Calculated properties

hybrid DFT (HSE06) predicts that CuYKBr₆ in C2, #5 has a calculated E_g^dir of 2.32 eV. DFT (r2SCAN) predicts that RhCoFe₂ in P4/mmm, #123 has a B_0 of 203 GPa. DFT (r2SCAN) gives Zr₅ScP₆ in C2/m, #12 an elastic shear modulus of 81.5 GPa, a modulus of elasticity in tension of 204 GPa, a negative ratio of transverse to axial strain of 0.25, a mass per unit volume of 5.13 g cm⁻³, a bulk modulus of elasticity of 135 GPa and a universal anisotropy index A^U of 1.1. r²SCAN+U predicts that AgMnP₂O₈ in C2/m, #12 has a magnetic moment of 0.0 μB/atom. hybrid DFT (HSE06) gives Sr3Ni2O6 in I4/mmm a calculated energy gap of 0.0 eV. r²SCAN+U gives NiCm2SnO6 in P21/c a V/N of 13 Å³ per atom. DFT (r2SCAN) gives InMn₃C in Pm3̄m, #221 an unscreened Drude plasma energy of 2.32 eV, a lowest plasmon energy of 14.70 eV, a solar-weighted absorptance of an optically thick sample of 50 %, a T_vis of a 10 nm film of 26 % and an average interband dielectric loss factor ε″ over the 800–2500 nm band of 24. hybrid DFT (HSE06) predicts that Bi₂Sn₃PdCa₃ in P6̄2m, #189 has a calculated energy gap of 0.0 eV.